Formula, Space group, Case, Method, Remark, Result
C, Fd-3m, "As on C's site next to interstitial C, charge +2, spin 1/2, about Cs symmetry, nucleus: C with 3 C at 1.31 to 1.40 Å, part of the defect, 1.31 Å from the atom with the most spin", DD-PBE0 on HSE06 geometries, -, isotropic HFCC for ¹³C -22.7 MHz; dipolar ¹³C hyperfine coupling constant T (A∥ = a_iso + 2T) -2.45 MHz; Voronoi spin population of the atom 0.002 electrons
4H-SiC, -, "Cl–N complex (ClC–NC), 4H polytype, charge -1, spin 1/2, on the hexagonal site of C and the hexagonal site of C, about C1 symmetry, nucleus: C with 4 Si at 1.83 to 1.89 Å, 1.83 Å from the atom with the most spin", DFT-HSE06, "rough, as it's sensitive to the k-mesh", isotropic HFCC for ¹³C 28.9 MHz; dipolar ¹³C hyperfine coupling constant T (A∥ = a_iso + 2T) 2.08 MHz
alpha-Al2O3, R-3c, "C on Al's site next to a vacancy of Al, charge +1, spin 3/2, about C1 symmetry, nucleus: C with 3 O at 1.28 to 1.29 Å, part of the defect, 6.88 Å from the atom with the most spin", DD-PBE0 on HSE06 geometries, a state with opposed spins is lower; the ground state is unsure, isotropic HFCC for ¹³C 0.03 MHz; dipolar ¹³C hyperfine coupling constant T (A∥ = a_iso + 2T) 0.30 MHz; Voronoi spin population of the atom 0.000 electrons
sinoite (Si2N2O), -, "C–P complex (CN–PSi), charge -1, spin 1/2, about C1 symmetry, nucleus: C with 1 P at 1.71 Å and 2 Si at 1.77 Å, part of the defect, 1.71 Å from the atom with the most spin", PBEsol on HSE06 geometries, this charge is never the stable one, isotropic HFCC for ¹³C 10.3 MHz; dipolar ¹³C hyperfine coupling constant T (A∥ = a_iso + 2T) 1.90 MHz; Voronoi spin population of the atom 0.021 electrons